Calculated properties

Compound, Space group, Case, Method, Birefringence at 1550 nm
zinc telluride, P6_3mc, wavelength: 1550, "crystal optics for second-harmonic generation (r²SCAN's bands, shifted to HSE06's gap)", 0.010